We ran optB88-vdW//r2SCAN+rVV10 on the reaction O-H* + Ru(tmm)(CO)3 → O-Ru(CO)3(tmm·H)* (Ru(tmm)(CO)3 = tricarbonyl(trimethylenemethane)ruthenium) on Si₀.₅Ge₀.₅(100) terminated with OH on the Si atom and H on the Ge atom of every dimer, on alternate sides of the row (slab cell with a surface area of 1.22 nm²) (remark: not checked against measurements; one random arrangement of the alloy) and found that its adsorbed-product state energy with respect to the isolated reactants is -0.83 eV. When the reaction AlMe3 → C3H8Al* + H* (by C-H scission; AlMe3 = trimethylaluminium) on disordered RuO2 layer on Ru(0001), with 3.8 OH per nm² (a model of ruthenium's native oxide) (1.57 nm² cell) is calculated with r2SCAN+rVV10 (remark: not checked against measurements; a structure isn't fully relaxed; one patch of a glass that a learned potential made; other bonds change too; the reference surface relaxed to a lower form), the adsorbed-product state energy with respect to the isolated reactants is -1.82 eV.